Computed values

* Ti2WNbO8 (space group Pm, monoclinic), +1.2% biaxial strain parallel to (100): PBEsol first-shell O bond distance (max.) 2.075 angstrom, εzz (z normal to the (100) plane) -1.540 %
* sillimanite (Al2SiO5), -3% biaxial strain parallel to (100): PBEsol first-shell O bond distance (max.) 1.966 angstrom, εzz (z normal to the (100) plane) 3.188 %
* Ta2SrNaO6 (space group Cmmm, orthorhombic), -1% biaxial strain parallel to (001): LDA first-shell O bond distance (max.) 2.002 angstrom, εzz (z normal to the (001) plane) 0.494 %
* GeO2 (space group C2221, orthorhombic), -2% biaxial strain parallel to (001): PBEsol first-shell O bond distance (max.) 1.756 angstrom, εzz (z normal to the (001) plane) 0.893 %
* Ba2TiSnO6 (space group Pmm2): PBE first-shell O bond distance (max.) 2.107 angstrom
* Mn4ZnCdO8 (space group F222, orthorhombic), +3% biaxial strain parallel to (001): PBEsol first-shell O bond distance (max.) 2.179 angstrom, εzz (z normal to the (001) plane) -4.668 %
* W2MoO9 (space group Cmmm), +1.5% uniaxial strain along [010]: PBE first-shell O bond distance (max.) 1.936 angstrom, strain averaged over the two transverse directions -0.191 %
* Al4SrO7 (space group C2/c, monoclinic), uniaxial strain ∥ [100]: -2.4%: PBEsol first-shell O bond distance (max.) 1.813 angstrom, strain averaged over the two transverse directions 0.660 %
* NaNO2 (space group Imm2), -1.6% uniaxial strain along [001]: PBEsol first-shell O bond distance (max.) 1.266 angstrom, strain averaged over the two transverse directions 0.335 %
* ordered Mg0.5Zn0.5O (space group Cm, monoclinic), uniaxial strain ∥ [100]: -2%: PBEsol first-shell O bond distance (max.) 1.994 angstrom, strain averaged over the two transverse directions 0.652 %
* NaH4N3C3O4 (space group P-1, triclinic), uniaxial strain ∥ [001]: -2%: PBE+D3(BJ) first-shell O bond distance (max.) 1.258 angstrom, strain averaged over the two transverse directions 0.847 %
* NbO2 (space group C2/m, monoclinic), uniaxial strain ∥ [001]: -1.5%: PBE first-shell O bond distance (max.) 2.131 angstrom, strain averaged over the two transverse directions 0.422 %
* Ta2LuLaO8 (space group C2, monoclinic), -1% biaxial strain parallel to (001): PBE first-shell O bond distance (max.) 1.973 angstrom, εzz (z normal to the (001) plane) 0.933 %
* GeSiO4 (space group Cmmm): PBEsol first-shell O bond distance (max.) 1.926 angstrom
* Zr3N2O3 (space group Cmc21, orthorhombic), +2% biaxial strain parallel to (100): PBEsol first-shell O bond distance (max.) 2.361 angstrom, εzz (z normal to the (100) plane) -1.830 %
* Ta2O5 (space group Cmmm), +3% biaxial strain in the (001) plane: PBE first-shell O bond distance (max.) 2.304 angstrom, εzz (z normal to the (001) plane) -0.322 %
* CuInO (space group Pma2, orthorhombic): PBE first-shell O bond distance (max.) 1.873 angstrom
* HT-clinoenstatite MgSiO3, uniaxial strain ∥ [100]: -0.5%: PBE first-shell O bond distance (max.) 1.681 angstrom, strain averaged over the two transverse directions 0.155 %
* orthorhombic tridymite (SiO2) (space group C2221, orthorhombic), uniaxial strain ∥ [100]: +0.8%: PBE first-shell O bond distance (max.) 1.626 angstrom, strain averaged over the two transverse directions 0.091 %
* HfTiPb2O6 (space group Amm2, orthorhombic), under 1.5 GPa pressure: PBEsol first-shell O bond distance (max.) 2.066 angstrom, relative volume variation -1.156 %
* brookite TiO2 (space group Pbca), -0.8% biaxial strain in the (010) plane: PBEsol first-shell O bond distance (max.) 2.051 angstrom, εzz (z normal to the (010) plane) 0.913 %
* WIrO5 (space group Amm2, orthorhombic), uniaxial strain ∥ [010]: +1%: r2SCAN first-shell O bond distance (max.) 2.073 angstrom, strain averaged over the two transverse directions -0.157 %
* SnMgO2 (space group Imma, orthorhombic), uniaxial strain ∥ [010]: +0.5%: PBE+D3(BJ) first-shell O bond distance (max.) 2.225 angstrom, strain averaged over the two transverse directions -0.153 %
* SnGeSi2O8 (space group Cmm2, orthorhombic), -3% biaxial strain parallel to (001): r2SCAN first-shell O bond distance (max.) 2.164 angstrom, εzz (z normal to the (001) plane) 1.937 %